* rhombohedral Ga1 In3 O6 (R-3, #148): DFT (r2SCAN) hydrostatic pressure coefficient of the energy gap 40.3 meV/GPa, theoretical band gap volume deformation potential -7.16 eV, theoretical volume deformation potential of the minimum direct band gap -6.50 eV, bulk modulus under hydrostatic loading 177 GPa